Simulation summary

AgNiF3 (R-3) was studied in r2SCAN+U, where its electron band mass equals 0.53 m_e.
PrSbO₄ (P2₁/c, No. 14) was studied in DFT-r2SCAN, where its electron band mass equals 0.58 m_e.